Within r2SCAN, Cu2In (Cmcm) (at 2 GPa) is found to have a density of states within about 0.2 eV of the Fermi level of 0.267 states/eV per atom.
CaZrIr2 (P4/mmm) was studied in HSE06 (remark: doubtful), where its density of states within about 0.2 eV of the Fermi level equals 0.311 states/eV per atom and its mean Fermi velocity equals 6.255 10⁵ m/s.
Within LDA (VWN), CaAg3B (P-6m2) is found to have a density of states within about 0.2 eV of the Fermi level of 0.409 states/eV per atom.
3R-NbS2 (+1% biaxial strain in the (0001) plane, other dimensions held) was studied in OFR2, where its density of states within about 0.2 eV of the Fermi level equals 1.000 states/eV per atom and its mean Fermi velocity equals 2.030 10⁵ m/s.